| Compound | Symmetry | Theory | Result |
|---|---|---|---|
| ZrNbTe<sub>3</sub> | C2/m, No. 12 | r2SCAN+rVV10 | Zr 4d orbital occupancy per atom 3.1; mean energy of the filled zirconium 4d states measured from the Fermi level -3.02 eV; Nb 4d orbital occupancy per atom 4.4; mean energy of the filled niobium 4d states measured from the Fermi level -2.28 eV; Te 5s orbital occupancy per atom 1.7; mean energy of the filled tellurium 5s states measured from the Fermi level -11.94 eV |
| Rb<sub>3</sub>MoF<sub>8</sub> | Cmc2<sub>1</sub>, No. 36 | HSE06 | maximum absolute local magnetic moment on Mo (atomic-sphere integration) 0.56 μB |
| pyrochlore Cu<sub>2</sub>Hg<sub>2</sub>SF<sub>6</sub> | - | r²SCAN | EFG asymmetry (F) 0.17 |
| Ti4InN | Cmcm | r²SCAN | cell volume per atom 15.3 Å³ per atom |